DFT results

Mn8N, (111) thin film, approximately 8 Å thick; PBEsol (remark: doubtful); theoretical band gap: 0.0 eV
Pd3Te4(10-11) slab (#166), thickness t = 10.5 Å; v2-sregTM; density of states within about 0.2 eV of the Fermi level: 0.585 states/eV per atom
In6Ga2TeSe7 (#8), ultrathin sheet, 1 layer thick; TM (remark: doubtful); ionization energy: 5.8 eV
MnFe3Pt4Ni5 (#8); PBEsol; energy of formation: -0.1 eV/atom
CrAl(110) slab (#74), thickness t = 8.6 Å; r2SCAN (remark: doubtful: it includes the strain energy of another functional's geometry); surface energy: 1.7 J/m2
Ni2AuSn4 (#166), Zn_Au, sublattice concentration 1/4; r2SCAN (remark: doubtful); substitution energy: 0.4 eV
Y2CoZn (#225); optB88-vdW; density of states within about 0.4 eV of the Fermi level: 0.752 states/eV per atom
CdHg2S3 (#44); Stillinger-Weber (force field); shear modulus (Hill average): 29.33 GPa; Young's modulus (Hill average): 76.64 GPa; Poisson's ratio (Hill average): 0.306; longitudinal speed of sound in a polycrystal: 3.947 km/s; transverse speed of sound in a polycrystal: 2.086 km/s; elastic Debye temperature: 237.3 K
LiNbO3-type LiReO3, Li_Re^{0}, supercell of 40 atoms; r2SCAN; density of states within about 0.4 eV of the Fermi level: 0.336 states/eV per atom
Al5P4Sb (Cm), neutral P interstitial, 30-atom cell, from the pure elements; SCAN (remark: doubtful: it includes the strain energy of another functional's geometry); defect formation energy: 2.7 eV
Nb2C (#164), Bi_Nb, sublattice concentration 1/18; HSE06 (remark: doubtful: it includes the strain energy of another functional's geometry); substitution energy: 4.4 eV
GeBiGaTe4 (#12), ultrathin sheet, 1 layer thick; LDA; density of states within about 0.2 eV of the Fermi level: 0.321 states/eV per atom
IrB (P-6m2), (11-20) surface, 10.6 Å film; optB86b-vdW (remark: doubtful: it includes the strain energy of another functional's geometry); surface energy: 2.6 J/m2
Mn3Fe6Si2Ge (#71); PET-OMat-S (machine-learned potential); transverse speed of sound in a polycrystal: 3.876 km/s; elastic Debye temperature: 578.6 K
Sr2As (#139), Bi_As, sublattice concentration 1/10; LDA (remark: doubtful: it includes the strain energy of another functional's geometry); substitution energy: 0.5 eV
Ti5Rh3 (#193), Vac_Ti^{0} (8-fold site), 32-site supercell, μ_Ti at the Ti-rich limit; PET-OMat-S (machine-learned potential); defect formation energy: 1.2 eV
Au8Sn(100) slab (#139), thickness t = 8.8 Å; r2SCAN; theoretical band gap: 0.0 eV
LaPdIn4Ga2 (#123), Mg_In, sublattice concentration 1/16; HSE06; substitution energy: -0.4 eV
RuRh2Pt6(010) slab (#12), thickness t = 7.7 Å; optPBE-vdW; work function: 5.6 eV
Mn3Co (#139); PBEsol (remark: doubtful); bulk modulus: 227 GPa
GaAl2C (#194), Sn_Al, sublattice concentration 1/36; r²SCAN-L (remark: doubtful: it includes the strain energy of another functional's geometry); substitution energy: 1.8 eV
Hf3Pt2Se10 (#12), I_Se (site 5 of 5), x_I = 10%; EV93; theoretical widest gap near the Fermi level: 0.348 eV; theoretical gap between filled and empty levels: 0.000 eV
SrPdAuSn2 (P4/nmm), (100) surface, 4.7 Å film; HSEsol; theoretical band gap: 0.0 eV
2H-BaNiO3 (P63/mmc), Ti substituting for Ni, 1 in 6; HSE06 (remark: doubtful: it includes the strain energy of another functional's geometry); substitution energy: -6.8 eV